Calculated properties

crystal, space group, theory, average volume per atom [Å³/atom]
BiCaN, Cmcm, r2SCAN+rVV10, 22.1
LaPt2Si2, P4/nmm, r²SCAN, 18.3